formula; system; functional; remark; harmonic freq. (intensity-weighted avg.) [1/cm]
hydroxylated α-cristobalite SiO₂(101) (single silanols, 4.9 OH/nm²); "band of the skeletal bend at CH bonded to two C and Mg (mixed with the bend of CH bonded to two C and Mg; the higher in wavenumber of 2 such; 2 modes per cell) at the reacting site after the step O-SiMe3* + MgCp2 → O-Mg(C5H5)* + Si(C5H5)Me3 (earlier: SiMe3(NMe2) binds at O-H and loses NMe2 as HNMe2), 1.6 nm² surface cell"; rev-vdW-DF2; "such values missed their lab check in r2SCAN+rVV10; the product may have lower forms"; 839